First-principles data

compound	functional	remark	result
the reaction CH2C(CH)CH2* → CH2C(C)CH2* + H* on Ru(10-15)	optB88-vdW//rev-vdW-DF2	the same calculation in rev-vdW-DF2 missed its lab check	activation energy from the adsorbed reactant 0.03 eV
HF* → F* + H* on Mo(321)	RPBE//rev-vdW-DF2	-	activation energy from the adsorbed reactant 0.18 eV; transition-state level on the energy profile, with the gas-phase reactant as zero -0.10 eV